With r2SCAN with HSE06 band edges, we obtain for a Ti substitutional on Zr in polar orthorhombic zirconia (optimal growth conditions for forming the defect) an energy of formation for net charge +2 with the electron chemical potential at the VBM of -1.25 eV and an energy of formation for net charge 0 with the electron chemical potential at the VBM of 0.59 eV.
With r2SCAN, we obtain for silver hexafluorosilicate [C2/m] a u_rms(F) along a at 298 K of 0.181 Å, a root-mean-square displacement of fluorine atoms along b at 298 K of 0.202 Å and a square root of the c-axis mean-square displacement (MSD) of F at 298 K of 0.173 Å.